Simulation summary

Ta-doped 2H-MoTe₂ (P63/mmc) with 3.12% of Mo sites substituted (4.1×10²⁰ cm⁻³), bulk layered material, ordered neutral dopants, lattice constants fixed at pristine r2SCAN+rVV10 values, SOC neglected by TASK on r2SCAN+rVV10 geometries (remark: not checked against measurements) -> number of valence-band holes per acceptor 1
2×1-reconstructed (100) face of silicon with each row consisting of identically oriented NH₂–Si–Si–H dimers, band of the Si-H stretch of SiH bonded to three Si (one mode per cell) at the reacting site after the step N-H* + SiMe3(NMe2) → N-SiMe3* + HNMe2, 1.2 nm² surface cell by r2SCAN+rVV10 (remark: not checked against measurements; this method's intensities are noisy on Si and Ge, and weak ones by twofold or more; the product may have lower forms) -> IR intensity per cell from the dynamic dipole normal to the surface 16 km/mol